First-principles data

crystal & symmetry & functional & result \\
\hline
RuCuSe4 & P21/c, no. 14 & DFT-r2SCAN & V/N 18.5 Å³/atom \\
Li3Y13O10N6 & R-3m & DFT-r2SCAN & magnetization M 0.00 Bohr magnetons per atom \\